Calculated properties

Formula, Symmetry, Theory, Result
K6MgBr8 (potassium magnesium bromide), "Fm-3m, #225", r2SCAN+rVV10, average on-site IFC (K) 33 N/m; average on-site IFC (Mg) 59 N/m; average on-site IFC (Br) 40 N/m
α-AgF2, Pbca, r2SCAN meta-GGA, average on-site IFC (Ag) 212 N/m; average on-site IFC (F) 88 N/m
spinel zinc rhodium oxide, -, r2SCAN meta-GGA, average on-site IFC (Zn) 142 N/m; average on-site IFC (Rh) 519 N/m; average on-site IFC (O) 244 N/m
Hf3AlN (hafnium aluminum nitride), "Cmcm, #63", r2SCAN meta-GGA, average on-site IFC (Hf) 204 N/m; average on-site IFC (Al) 142 N/m; average on-site IFC (N) 200 N/m
MnAl2Se2S2, C2, r2SCAN meta-GGA, average on-site IFC (Mn) 103 N/m; average on-site IFC (Al) 189 N/m; average on-site IFC (Se) 137 N/m; average on-site IFC (S) 147 N/m
HfSeS, "P21/m, #11", r2SCAN+rVV10, average on-site IFC (Hf) 174 N/m; average on-site IFC (Se) 127 N/m; average on-site IFC (S) 136 N/m
BaEu2PtO5 (barium europium platinum oxide), "P-4b2, #117", r2SCAN meta-GGA, average on-site IFC (Ba) 73 N/m; average on-site IFC (Eu) 166 N/m; average on-site IFC (Pt) 445 N/m; average on-site IFC (O) 144 N/m
oP10-chromium tetraboride, -, r2SCAN meta-GGA, average on-site IFC (Cr) 452 N/m; average on-site IFC (B) 278 N/m
melilite-type Er2Be2GeO7, -, r2SCAN meta-GGA, average on-site IFC (Er) 221 N/m; average on-site IFC (Be) 288 N/m; average on-site IFC (Ge) 650 N/m; average on-site IFC (O) 273 N/m
ordered FeSe0.5S1.5, "Pm, #6", r2SCAN meta-GGA, average on-site IFC (Fe) 278 N/m; average on-site IFC (Se) 247 N/m; average on-site IFC (S) 211 N/m
Nd2Cu(SO4)2(TeO3)2, "P-1, #2", r2SCAN meta-GGA, average on-site IFC (Nd) 207 N/m; average on-site IFC (Cu) 204 N/m; average on-site IFC (Te) 459 N/m; average on-site IFC (S) 1221 N/m; average on-site IFC (O) 295 N/m
orthorhombic lanthanum scandate, -, r2SCAN meta-GGA, average on-site IFC (La) 182 N/m; average on-site IFC (Sc) 267 N/m; average on-site IFC (O) 153 N/m